{"formula": "adsorbed CH3N on Mo(110)", "xc": "rev-vdW-DF2", "net adsorbate charge (Bader partitioning of the electron density) [e]": -0.88, "adsorption-induced work function shift Δφ for a surface area of 1.12 nm² per adsorbate [eV]": -0.31, "highest adsorbate normal-mode frequency (harmonic approximation) [cm^-1]": 2974}
{"formula": "AlMe2(OiPr) adsorbed on hydroxylated anatase TiO2(001), with 4.7 terminal OH per nm²", "case": "adsorbed as the whole molecule, 0.78 per square nanometre", "xc": "r²SCAN+rVV10", "remark": "the real surface's reconstruction is left out", "Bader net charge on the adsorbed molecule or its fragments [e]": 0.20, "adsorption-induced vacuum level shift [eV]": -0.48}
{"formula": "SiHI adsorbed on Si-terminated Mo5Si3(110)", "xc": "rev-vdW-DF2", "net adsorbate charge (Bader partitioning of the electron density) [e]": -0.20, "adsorption-induced work function shift Δφ for a surface area of 1.01 nm² per adsorbate [eV]": 0.34, "highest adsorbate normal-mode frequency (harmonic approximation) [cm^-1]": 2081}
{"formula": "Si3H8 adsorbed on Si-terminated C54-TiSi2(111) precovered with 10.3 Cl per nm²", "case": "1.36 nm² cell", "xc": "rev-vdW-DF2", "remark": "the surface itself rearranges; the layer rearranges into a lower form than its reference; an adsorbed state may be short-lived; it may split as it lands; the layer has a lower arrangement that the search missed; may include a further rebuilding of the surface", "net adsorbate charge (Bader partitioning of the electron density) [e]": 0.01, "change in work function due to adsorption [eV]": 0.00, "highest adsorbate normal-mode frequency (harmonic approximation) [cm^-1]": 2161}
{"formula": "SiMe3(NEt2) adsorbed on TiN(111), with a full layer of O in the places of the next N, and H on one O in three", "case": "adsorbed as the whole molecule, 1.08 per square nanometre", "xc": "r²SCAN+rVV10", "remark": "an idealized termination", "Bader net charge on the adsorbed molecule or its fragments [e]": 0.11, "adsorbate-induced work function change [eV]": -0.45}
{"formula": "atomic H adsorbed on Ru(0001) precovered with 1.9 PhEt per nm²", "case": "1.59 nm² cell, PhEt: ethylbenzene", "xc": "rev-vdW-DF2", "net adsorbate charge (Bader partitioning of the electron density) [e]": -0.28, "change in work function due to adsorption [eV]": 0.06, "highest adsorbate normal-mode frequency (harmonic approximation) [cm^-1]": 1127}
{"formula": "HfBr4 adsorbed on β-Si3N4(0001) with 6.0 F and 6.0 NH per nm²", "case": "coverage 0.67 per nm², intact", "xc": "r²SCAN+rVV10", "Bader net charge on the adsorbed molecule or its fragments [e]": 0.06, "adsorption-induced vacuum level shift [eV]": 0.39}
{"formula": "Ni(Me-amd)2 adsorbed on Al/Ni-terminated NiAl(110) precovered with 4.9 CN per nm²", "case": "1.64 nm² cell, Me-amd: N,N'-dimethylacetamidinate", "xc": "rev-vdW-DF2", "net adsorbate charge (Bader partitioning of the electron density) [e]": -1.86, "change in work function due to adsorption [eV]": -0.81, "highest adsorbate normal-mode frequency (harmonic approximation) [cm^-1]": 3110}